Calculated properties

bilayer with WTe2 on top of HfS2 / r²SCAN+rVV10 with HSE06 band edges (remark: unreliable, as it has next to no gap) / conduction band offset ΔEc (positive if lower in HfS2): 1.150 eV
In2Se3-oct on GaTe / r²SCAN+rVV10 with HSE06 band edges / conduction band offset ΔEc (positive if lower in GaTe): -1.509 eV
ZrS3 on WSi2N4 / r²SCAN+rVV10 with HSE06 band edges / conduction band offset ΔEc (positive if lower in WSi2N4): -1.625 eV
bilayer with SnSb2Te4 on top of PtSTe / r²SCAN+rVV10 with HSE06 band edges / conduction band offset ΔEc (positive if lower in PtSTe): -0.611 eV
bilayer with HfSe2 on top of HfSSe / r²SCAN+rVV10 with HSE06 band edges / conduction band offset ΔEc (positive if lower in HfSSe): 0.047 eV
bilayer with PtTe2 on top of MoSeTe / r²SCAN+rVV10 with HSE06 band edges / conduction band offset ΔEc (positive if lower in MoSeTe): -0.412 eV
bilayer with GaSe on top of PtSe2 / r²SCAN+rVV10 with HSE06 band edges / conduction band offset ΔEc (positive if lower in PtSe2): 0.694 eV
WTe2 on WS2 / r²SCAN+rVV10 with HSE06 band edges / conduction band offset ΔEc (positive if lower in WS2): 0.187 eV
bilayer with CdPSe3 on top of In2Se3-tet / r²SCAN+rVV10 with HSE06 band edges / conduction band offset ΔEc (positive if lower in In2Se3-tet): 0.131 eV
bilayer with MoSSe on top of WTe2 / r²SCAN+rVV10 with HSE06 band edges / conduction band offset ΔEc (positive if lower in WTe2): -0.053 eV
bilayer with ZrSe2 on top of W0.75Mo0.25Te2 / r²SCAN+rVV10 with HSE06 band edges (remark: unreliable, as it has next to no gap) / conduction band offset ΔEc (positive if lower in W0.75Mo0.25Te2): -1.155 eV
MoTeSe on PtSe2 / r²SCAN+rVV10 with HSE06 band edges / conduction band offset ΔEc (positive if lower in PtSe2): -0.086 eV
bilayer with PdS2 on top of PtTeS / r²SCAN+rVV10 with HSE06 band edges / conduction band offset ΔEc (positive if lower in PtTeS): 1.058 eV
MoTeSe on MoSSe / r²SCAN+rVV10 with HSE06 band edges / conduction band offset ΔEc (positive if lower in MoSSe): -0.510 eV
WTe2 on WSTe / r²SCAN+rVV10 with HSE06 band edges / conduction band offset ΔEc (positive if lower in WSTe): -0.585 eV
bilayer with MoSi2N4 on top of W0.5Mo0.5Se2 / r²SCAN+rVV10 with HSE06 band edges / conduction band offset ΔEc (positive if lower in W0.5Mo0.5Se2): 0.064 eV
bilayer with WTeSe on top of W0.5Mo0.5Te2 / r²SCAN+rVV10 with HSE06 band edges / conduction band offset ΔEc (positive if lower in W0.5Mo0.5Te2): -0.231 eV
bilayer with WSeS on top of MoTeS / r²SCAN+rVV10 with HSE06 band edges / conduction band offset ΔEc (positive if lower in MoTeS): 0.726 eV
bilayer with MoSSe on top of PtSeS / r²SCAN+rVV10 with HSE06 band edges / conduction band offset ΔEc (positive if lower in PtSeS): 0.862 eV
CdI2 on Cu2WS4 / r²SCAN+rVV10 with HSE06 band edges / conduction band offset ΔEc (positive if lower in Cu2WS4): 0.325 eV
Mo0.5W0.5S2 on GeSe / r²SCAN+rVV10 with HSE06 band edges / conduction band offset ΔEc (positive if lower in GeSe): -0.771 eV
GeS on MgPSe3 / r²SCAN+rVV10 with HSE06 band edges / conduction band offset ΔEc (positive if lower in MgPSe3): 0.457 eV
bilayer with PtS2 on top of PtSeTe / r²SCAN+rVV10 with HSE06 band edges / conduction band offset ΔEc (positive if lower in PtSeTe): -0.382 eV
MgAl2S4 on HfNBr / r²SCAN+rVV10 with HSE06 band edges / conduction band offset ΔEc (positive if lower in HfNBr): 1.098 eV